DFT results

At the DFT-PBEsol level, rock-salt BeO (remark: doubtful: it includes the strain energy of another functional's geometry) shows an energy relative to the P42/mnm phase of 414.6 meV atom⁻¹.
At the PBEsol+D3(BJ) level, B3 OZn shows an energy relative to the P42/mnm phase of -32.79 meV atom⁻¹.